| formula | symmetry | method | frequency of the highest optical mode at Γ in the computed cell [cm-1] |
|---|---|---|---|
| YTeF | C2/m | r2SCAN+D3(BJ)-ATM | 418.4 |